[r2SCAN] Ca₁₅Eu(O₂)₁₆ (I4/mmm, No. 139): maximum zone-center phonon frequency without the nonanalytic correction = 920 cm^-1
[r2SCAN] Hf₈N (P2/m, No. 10): maximum zone-center phonon frequency without the nonanalytic correction = 535 cm^-1